{"compound": "ULaAs2", "space_group": "P4/mmm", "method": "HSE06 hybrid DFT", "density of states within about 0.2 eV of the Fermi level [states/eV per atom]": 0.364, "spin polarisation near the Fermi level [%]": 68.42, "largest spin moment on one atom [μB]": 2.518}
{"compound": "ZnCd2MgO4", "space_group": "Cm", "system": "neutral missing Zn atom (v(Zn)) (site 1 of 2), 32-atom cell", "method": "r2SCAN meta-GGA", "computed widest gap near the Fermi level [eV]": 0.468, "computed gap between filled and empty levels [eV]": 0.000}
{"compound": "LiO2Cl", "space_group": "P4_2/ncm", "system": "2D sheet, 2 layers", "method": "r2SCAN meta-GGA", "mean electron mass [m_e]": 0.88}
{"compound": "NiRu4Si5", "space_group": "C2/m", "method": "DFT (PBEsol)", "volume [Å³/atom]": 12}
{"compound": "Sr3Ag8In3", "space_group": "C2/m", "system": "neutral In vacancy (next to 4 Ag and 4 In), 28-atom cell", "method": "HISS", "density of states within about 0.4 eV of the Fermi level [states/eV per atom]": 0.388}
{"compound": "ZnTe", "space_group": "P6422", "system": "Re substituting for Zn, 1 in 12", "method": "r2SCAN meta-GGA", "net spin moment of the cell [μB]": 1, "largest spin moment on one atom [μB]": 0.804}
{"compound": "Ag6Al", "space_group": "R-3", "method": "DFT (PBEsol)", "lowest optical phonon at the zone centre (negative if imaginary) [cm⁻¹]": 81.38}
{"compound": "K4NaAt5", "space_group": "R-3m", "system": "(11-20) surface, 10.0 Å film", "method": "HSEsol", "remark": "doubtful: it includes the strain energy of another functional's geometry", "surface energy [J/m2]": 0.2}
{"compound": "SnHf2S5Se", "system": "2D sheet", "method": "DFT-LDA", "computed widest gap near the Fermi level [eV]": 0.698, "computed gap between filled and empty levels [eV]": 0.698}
{"compound": "TaWMo3N5", "space_group": "P3m1", "system": "Nb substituting for W, 1 in 4", "method": "DFT (PBEsol)", "density of states within about 0.4 eV of the Fermi level [states/eV per atom]": 0.474}
{"compound": "Ge5Si4C", "space_group": "R3m", "system": "(11-20) surface, 3.8 Å film", "method": "HSE06 hybrid DFT", "computed band gap [eV]": 0.4}
{"compound": "Mg3HgSe4", "space_group": "P-43m", "system": "S substituting for Se, 1 in 16", "method": "DFT (PBEsol)", "substitution energy [eV]": -0.3}